DFT results

crystal & symmetry & case & method & remark & result \\
\hline
α-quartz SiO2 & P3221 & Pb on Si's site, charge +1, spin 1/2, about C1 symmetry, nucleus: O with 2 Si at 1.59 to 1.64 Å, 2.54 Å from the atom with the most spin & DD-PBE0 on HSE06 geometries & HSE06, which gave the structure, may spread the hole too far & isotropic hyperfine parameter a for ¹⁷O -9.76 MHz; A$_{dip}$(¹⁷O) (A∥ = A$_{iso}$ + 2A_dip) -7.53 MHz; e²qQ/h for ¹⁷O -5.17 MHz; site spin magnetisation (Voronoi-cell integration) 0.037 electrons \\
monoclinic HfO$_{2}$ & - & point defect Co$_{\mathrm{Hf}}$, charge -2, spin 3/2, about C1 symmetry, nucleus: O with 2 Hf at 1.98 to 2.05 Å and 1 Co at 2.09 Å, 2.09 Å from the atom with the most spin & HSE06 & - & isotropic hyperfine parameter a for ¹⁷O -13.1 MHz; A$_{dip}$(¹⁷O) (A∥ = A$_{iso}$ + 2A_dip) -2.36 MHz; e²qQ/h for ¹⁷O -1.28 MHz; quadrupolar asymmetry parameter η$_{Q}$ 0.60; site spin magnetisation (Voronoi-cell integration) 0.030 electrons; spin-up minus spin-down s occupation in the atom's PAW sphere 0.004 electrons \\